Computed values

an unsupported slab model of β-Ga2O3(010) built from 10 cation layers of the C2/m crystal (Miller indices referred to a 12.2 × 3.0 × 5.8 Å cell, under +2% biaxial strain, clean surfaces) was studied in r2SCAN+rVV10 (remark: not checked against measurements), where its mean cation q_Bader (cation layer 1 from the surface, two-face average) equals 1.88 e, its mean cation q_Bader (cation layer 2 from the surface, two-face average) equals 1.91 e, its mean cation q_Bader (cation layer 3 from the surface, two-face average) equals 1.95 e, its mean cation q_Bader (cation layer 4 from the surface, two-face average) equals 1.95 e and its mean cation q_Bader (cation layer 5 from the surface, two-face average) equals 1.95 e.
Within r2SCAN+rVV10, a free-standing (100) film of 3 cation layers cut from antipolar orthorhombic (Pbca) ZrO2 (indexed on a 10.1 × 5.3 × 5.1 Å cell, bare) (remark: not checked against measurements; it may have no barrier to the lower form; only metastable) is found to have a ⟨q_Bader⟩ of cations in cation layer 1 (numbered from the higher-E_vac side) of 2.57 e, a ⟨q_Bader⟩ of cations in cation layer 2 (numbered from the higher-E_vac side) of 2.66 e and a ⟨q_Bader⟩ of cations in cation layer 3 (numbered from the higher-E_vac side) of 2.58 e.
Within r2SCAN+rVV10, a free-standing (111) film of 2 cation layers cut from polar orthorhombic (Pca21) HfO2 (polar axis c, 1×2 cell, with 1 × (O²⁻ added on the positive face and O²⁻ taken off on the negative face) per 90 Å² cell, faces named by its polarization as cut) (remark: not checked against measurements; the film left that phase as it relaxed, and what it became depends on the search) is found to have a cation Bader charge averaged over cation layer 1 (layer 1 at the positive polar face) of 2.60 e and a cation Bader charge averaged over cation layer 2 (layer 1 at the positive polar face) of 2.62 e.
a Pca2_1 Hf0.5Zr0.5O2 (110) slab in vacuum (8 cation layers) (polarization along c, alternating Hf/Zr cation planes, biaxially strained by -1.5%, bare surfaces) was studied in r2SCAN+rVV10 (remark: not checked against measurements), where its mean cation q_Bader (cation layer 1 from the surface, two-face average) equals 2.58 e, its mean cation q_Bader (cation layer 2 from the surface, two-face average) equals 2.65 e, its mean cation q_Bader (cation layer 3 from the surface, two-face average) equals 2.67 e and its mean cation q_Bader (cation layer 4 from the surface, two-face average) equals 2.67 e.
a free-standing (01-12) film of 3 cation layers cut from α (corundum, R-3c) Al2O3 (indexed on a 4.8 × 4.8 × 13.0 Å cell, bare) was studied in r2SCAN+rVV10 (remark: not checked against measurements), where its ⟨q_Bader⟩ of cations in cation layer 1 (numbered from the higher-E_vac side) equals 2.48 e, its ⟨q_Bader⟩ of cations in cation layer 2 (numbered from the higher-E_vac side) equals 2.51 e and its ⟨q_Bader⟩ of cations in cation layer 3 (numbered from the higher-E_vac side) equals 2.50 e.
Within r2SCAN+rVV10, a free-standing rutile (P42/mnm) TiO2(101) slab with 6 cation layers (2×1 lateral supercell (A = 50 Å²), top and bottom surfaces each carrying 5 H2O) (remark: not checked against measurements; some molecules are loosely bound and turn easily; sensitive to the arrangement of H) is found to have a ⟨q_Bader⟩ of cations in cation layer 1 (numbered from the higher-E_vac side) of 2.35 e, a ⟨q_Bader⟩ of cations in cation layer 2 (numbered from the higher-E_vac side) of 2.37 e, a ⟨q_Bader⟩ of cations in cation layer 3 (numbered from the higher-E_vac side) of 2.36 e, a ⟨q_Bader⟩ of cations in cation layer 4 (numbered from the higher-E_vac side) of 2.37 e, a ⟨q_Bader⟩ of cations in cation layer 5 (numbered from the higher-E_vac side) of 2.36 e and a ⟨q_Bader⟩ of cations in cation layer 6 (numbered from the higher-E_vac side) of 2.34 e.
a freestanding (0001)-oriented film of wurtzite AlN (P63mc, 2 cation layers thick) (2×2 cell, with 1 × (N³⁻ added on the positive face and N³⁻ taken off on the negative face) per 33 Å² cell, faces named by its polarization as cut) was studied in r2SCAN+rVV10 (remark: not checked against measurements; the film left that phase as it relaxed, and what it became depends on the search; the phase may yet survive in DFT), where its cation Bader charge averaged over cation layer 1 (layer 1 at the positive polar face) equals 2.38 e and its cation Bader charge averaged over cation layer 2 (layer 1 at the positive polar face) equals 2.28 e.